DFT results

AlN, Hf_Al–Be_Al complex, charge -1, spin 1/2, about C1 symmetry, nucleus: Al with 4 N at 1.87 to 1.90 Å, 3.35 Å from the atom with the most spin | HSE06 | ²⁷Al nuclear quadrupole coupling constant (NQCC): 2.51 MHz | ηQ: 0.87 | spin-up minus spin-down electron count in the atom's Voronoi cell: 0.013 electrons | s contribution to the site's PAW-sphere spin magnetisation: 0.004 electrons | p-orbital spin population in the atom's PAW sphere: 0.005 electrons | d-projected spin magnetization within the atom's PAW sphere: 0.001 electrons
alpha-Al2O3 (space group R-3c), Hf on Al's site next to a vacancy of Al, charge 0, spin 1, about C1 symmetry, nucleus: Al with 6 O at 1.82 to 1.98 Å, 1.93 Å from the atom with the most spin, mean of 2 alike | HSE06 | ²⁷Al nuclear quadrupole coupling constant (NQCC): 3.24 MHz | ηQ: 0.55 | spin-up minus spin-down electron count in the atom's Voronoi cell: -0.007 electrons | s contribution to the site's PAW-sphere spin magnetisation: -0.003 electrons | p-orbital spin population in the atom's PAW sphere: -0.004 electrons | d-projected spin magnetization within the atom's PAW sphere: -0.001 electrons
monoclinic HfO2, Ti_Hf–Al_Hf complex, charge 0, spin 1/2, about C1 symmetry, nucleus: Al with 6 O at 1.85 to 2.10 Å, part of the defect, 2.1 Å from the atom with the most spin | r2SCAN on HSE06 geometries (remark: a lower, rearranged state exists) | ²⁷Al nuclear quadrupole coupling constant (NQCC): 6.05 MHz | spin-up minus spin-down electron count in the atom's Voronoi cell: -0.008 electrons